Computed values

r2SCAN+rVV10 run on SnCl4 adsorption complex on clean Ru(0001), coverage 0.99 per nm², reacted: split into Sn (on Ru) and 4 × Cl (on Ru), 4 Sn-Cl bonds opened finished: nonlocal dispersion term of the adsorption energy = -0.99 eV
r2SCAN+rVV10 run on CoCp2 adsorbed on bare rutile SnO2(110), coverage 0.78 per nm², intact (remark: a self-trapped state could be lower; the gap nearly closes, so it's sensitive to the cell and method) finished: nonlocal dispersion term of the adsorption energy = -0.56 eV